r²SCAN shifted to the HSE06 gap gives Cu<sub>2</sub>AsO<sub>5</sub> (No. 63) a theoretical absorption edge offset above E<sub>g</sub> of 0.00 eV, an E<sub>onset</sub> (direct absorption, α = 10/μm) of 1.20 eV, an absorption coefficient at 589 nm from direct transitions of 31 per μm and an ideal solar cell efficiency η (thickness L = 0.5 μm, direct absorption) of 33.4 %.
r2SCAN meta-GGA predicts that Zn<sub>2</sub>Pd<sub>2</sub>Sr<sub>3</sub>P<sub>4</sub> (No. 164) has an average Bader volume per Sr atom of 18.5 Å^3, an average Bader volume per Pd atom of 22.7 Å^3, an average Bader volume per Zn atom of 14.7 Å^3 and an average Bader volume per P atom of 26.2 Å^3.
r2SCAN meta-GGA predicts that Zn<sub>2</sub>CuNi (No. 59) has a resistivity × MFP, worst axis of 10.9 ×10⁻¹⁶ Ω m².
r²SCAN+U+rVV10 predicts that MnAg<sub>5</sub>Cl<sub>8</sub> (No. 82) has a shortest Mn–Cl distance of 2.46 Å and a shortest Ag–Cl distance of 2.53 Å.
r2SCAN meta-GGA predicts that CuAsS2 (R-3) has an effective mass of conduction electrons within the a–b plane of 2.4 m_0 and an electron effective mass along the c axis of 1.1 m_0.
r²SCAN+rVV10 predicts that C<sub>6</sub>H<sub>5</sub>O<sub>3</sub>PSn (tin(II) phenylphosphonate) (No. 9) has a hull distance of 118 meV atom⁻¹, a cohesive energy per atom of 5.20 eV/atom, a volumetric mass density of 2.49 g/cm³ and a SOC-corrected formation energy of -0.605 eV/atom.
r2SCAN meta-GGA predicts that inverse Heusler InNiMn<sub>2</sub> has a number of electrons in occupied 5p states per In atom of 3.0 and an occupied In 5p band centre relative to E<sub>F</sub> of -3.36 eV.
r2SCAN meta-GGA predicts that Ti12CuZn3 (P4/mmm) has a magnetization M of 0.00 μB/atom.